Computed values

At the r2SCAN meta-GGA level, the iron zinc lead oxide FeZnPb₂O₆ (space group #146) (uniaxial strain ∥ [0001]: +3%) shows an average DOS within approximately ±0.2 eV of the Fermi level of 0.165 states/eV per atom, a spin polarisation of the electronic states near the Fermi level of 14.45 %, a highest spin magnetic moment among all atomic sites of 2.357 Bohr magnetons and a stress along the uniaxial loading direction (positive for tension) of -1.071 GPa.
At the r2SCAN meta-GGA level, Hf3TiCr2Si4 (space group Amm2) (+1% uniaxial strain along [100]) shows an average DOS within approximately ±0.2 eV of the Fermi level of 0.475 states/eV per atom, a strain-induced change in total energy of 0.963 meV per atom and a stress along the uniaxial loading direction (positive for tension) of 1.986 GPa.
According to v2-sregTM, the Co-Ni compound Co₅Ni (space group #65) (uniaxial strain ∥ [100]: +0.8%) has an average DOS within approximately ±0.2 eV of the Fermi level of 1.038 states/eV per atom, a spin polarisation of the electronic states near the Fermi level of -73.22 % and a highest spin magnetic moment among all atomic sites of 1.786 Bohr magnetons.
According to SCAN, the La-Co-Zn compound LaCoZn₃ (space group #221) (P = 5 GPa) has an average DOS within approximately ±0.2 eV of the Fermi level of 0.609 states/eV per atom, a spin polarisation of the electronic states near the Fermi level of -3.20 % and a highest spin magnetic moment among all atomic sites of 0.942 Bohr magnetons.
At the HSE06 hybrid DFT level, IrCuC4 (space group Cmmm) (on the lattice of IrCuO4) shows an average DOS within approximately ±0.2 eV of the Fermi level of 0.253 states/eV per atom.
According to r2SCAN meta-GGA, the Ti-Co compound TiCo₅ (space group #8) (-0.75% equibiaxial strain in (010)) (remark: doubtful) has an average DOS within approximately ±0.2 eV of the Fermi level of 0.899 states/eV per atom, a spin polarisation of the electronic states near the Fermi level of -46.10 % and a highest spin magnetic moment among all atomic sites of 1.634 Bohr magnetons.
According to WC, the dysprosium tin oxide DySnO (space group #129) (remark: not the ground state) has an average DOS within approximately ±0.2 eV of the Fermi level of 4.725 states/eV per atom, a spin polarisation of the electronic states near the Fermi level of -94.11 % and a highest spin magnetic moment among all atomic sites of 4.787 Bohr magnetons.
At the HSE06 hybrid DFT level, ordered Ba₀.₅Ca₀.₅Mn₂As₂ (space group #6) (+1% equibiaxial strain in (001)) shows an average DOS within approximately ±0.2 eV of the Fermi level of 0.153 states/eV per atom and a highest spin magnetic moment among all atomic sites of 4.171 Bohr magnetons.
According to r2SCAN+SOC, the Ta-Ag compound TaAg (space group #123) has an average DOS within approximately ±0.2 eV of the Fermi level of 0.837 states/eV per atom.
According to DFT (PBEsol), Bi₂SbS₂ (space group #12) (+1.5% equibiaxial strain in (001)) has an average DOS within approximately ±0.2 eV of the Fermi level of 0.079 states/eV per atom, a strain-induced change in total energy of 1.693 meV per atom and a mean biaxial stress (tension positive) of 0.767 GPa.
According to WC, TaMoNiGa5 (space group Pmm2) has an average DOS within approximately ±0.2 eV of the Fermi level of 0.466 states/eV per atom.
At the DFT-LDA level, the Fe-Pt-Zn compound FePt₂Zn (space group #123) (+1.2% equibiaxial strain in (001)) shows an average DOS within approximately ±0.2 eV of the Fermi level of 0.472 states/eV per atom, a mean Fermi speed of 5.397 10⁵ m/s, a spin polarisation of the electronic states near the Fermi level of -37.11 %, a highest spin magnetic moment among all atomic sites of 2.810 Bohr magnetons, an orbital magnetic moment of the most magnetic element of 0.086 Bohr magnetons and a strain-induced change in total energy of 2.809 meV per atom.
At the PBEsol+D3(BJ) level, Ga₂B₂As₃Sb (space group #156) (+1% equibiaxial strain in (10-10)) shows an average DOS within approximately ±0.2 eV of the Fermi level of 0.196 states/eV per atom.
At the DFT (PBEsol) level, YSe2 (space group P4/nmm) shows an average DOS within approximately ±0.2 eV of the Fermi level of 0.160 states/eV per atom.
According to BLYP, the strontium iridium oxide SrIrO₃ (space group #74) has an average DOS within approximately ±0.2 eV of the Fermi level of 0.752 states/eV per atom.
According to r2SCAN+rVV10, the Ru-Co-Pd-Ni compound Ru₄Co₂PdNi (space group #38) has an average DOS within approximately ±0.2 eV of the Fermi level of 0.980 states/eV per atom, a spin polarisation of the electronic states near the Fermi level of 8.90 % and a highest spin magnetic moment among all atomic sites of 1.849 Bohr magnetons.
At the r2SCAN meta-GGA level, the hafnium aluminum niobium nitride HfAlNbN₃ (space group #156) shows an average DOS within approximately ±0.2 eV of the Fermi level of 0.166 states/eV per atom.
According to PBEsol+SOC, CrPt4Zn (space group P4/mmm) (remark: not the ground state) has an average DOS within approximately ±0.2 eV of the Fermi level of 0.711 states/eV per atom, a highest spin magnetic moment among all atomic sites of 0.345 Bohr magnetons and a largest orbital moment magnitude on any atom of 0.011 Bohr magnetons.
At the rVV10 level, the tin selenide Sn₂Se₃ (space group #166) shows an average DOS within approximately ±0.2 eV of the Fermi level of 0.472 states/eV per atom, a Voigt–Reuss–Hill shear modulus of 7.19 GPa, a modulus of elasticity (Hill average) of 20.39 GPa, a C11 of 69.67 GPa, a C12 of 34.50 GPa and a C13 of 31.55 GPa.
According to BLYP, the Pd-Au-In compound PdAuIn₃ (space group #10) has an average DOS within approximately ±0.2 eV of the Fermi level of 0.302 states/eV per atom.
At the optPBE-vdW level, HfTe (space group P4/nmm) shows an average DOS within approximately ±0.2 eV of the Fermi level of 0.686 states/eV per atom and a mean Fermi speed of 2.968 10⁵ m/s.
At the HSE06 hybrid DFT level, the magnesium gold phosphide MgAu₅P (space group #123) shows an average DOS within approximately ±0.2 eV of the Fermi level of 0.278 states/eV per atom.
At the HSE12 level, La₄SbAs₂Te (space group #10) shows an average DOS within approximately ±0.2 eV of the Fermi level of 0.248 states/eV per atom.
At the DFT (PBEsol) level, the U-Pd-Al compound UPd₅Al₂ (space group #139) (+1.5% equibiaxial strain in (110)) shows an average DOS within approximately ±0.2 eV of the Fermi level of 1.148 states/eV per atom, a spin polarisation of the electronic states near the Fermi level of 78.84 %, a strain-induced change in total energy of 4.656 meV per atom and a mean biaxial stress (tension positive) of 3.241 GPa.
According to revTPSS, the zirconium tin selenide ZrSnSe₄ (space group #10) has an average DOS within approximately ±0.2 eV of the Fermi level of 0.241 states/eV per atom.
According to DFT-LDA, Ti3PtSi4 (space group Pm) has an average DOS within approximately ±0.2 eV of the Fermi level of 0.630 states/eV per atom.
According to vdW-DF3-opt1, the Sc-Ru-Cu compound Sc₂RuCu (space group #225) has an average DOS within approximately ±0.2 eV of the Fermi level of 0.543 states/eV per atom, a mean Fermi speed of 5.489 10⁵ m/s, a Voigt–Reuss–Hill shear modulus of 49.24 GPa, a modulus of elasticity (Hill average) of 131.1 GPa, a C11 of 178.7 GPa and a C12 of 105.3 GPa.
According to DFT (PBEsol), ordered Ta₀.₅Nb₀.₅RuNi₂ (space group #25) has an average DOS within approximately ±0.2 eV of the Fermi level of 0.684 states/eV per atom.
At the HSE06 hybrid DFT level, Gd₂B₃C₂ (space group #65) (uniaxial strain ∥ [001]: -0.75%) shows an average DOS within approximately ±0.2 eV of the Fermi level of 0.216 states/eV per atom, a spin polarisation of the electronic states near the Fermi level of 13.30 % and a highest spin magnetic moment among all atomic sites of 7.053 Bohr magnetons.
According to DFT-LDA, Ga₃Al₂N₄Sb (space group #8) (+3% equibiaxial strain in (001)) has an average DOS within approximately ±0.2 eV of the Fermi level of 0.194 states/eV per atom.
According to r2SCAN-L, CoPdAs (space group P4/nmm) (on the lattice of CoCuAs) has an average DOS within approximately ±0.2 eV of the Fermi level of 0.311 states/eV per atom.
According to WC, LaB₄C₄ (space group #187) has an average DOS within approximately ±0.2 eV of the Fermi level of 0.407 states/eV per atom.